Formula  System  Method  Remark  log10 of the site-normalised net rate (s⁻¹) at 150 °C, parallel reactions not considered  log10 of the site-normalised net rate (s⁻¹) at 250 °C, parallel reactions not considered  log10 of the site-normalised net rate (s⁻¹) at 350 °C, parallel reactions not considered  log10 of the site-normalised net rate (s⁻¹) at 450 °C, parallel reactions not considered
hydroxyl-covered (-111) face of monoclinic-phase HfO2 with 2.3 singly coordinated and 2.3 bridging OH species per nm²  reaction Ru(tmm)(CO)3 → Ru(tmm)(CO)2* + CO (Ru(tmm)(CO)3 = tricarbonyl(trimethylenemethane)ruthenium), 1.31 nm² cell, gas at 10 Pa  transition-state theory on ωB97M-V//r2SCAN+rVV10  r2SCAN+rVV10 missed its lab check on sticking probabilities  -8.4  -7.0  -6.0  -5.2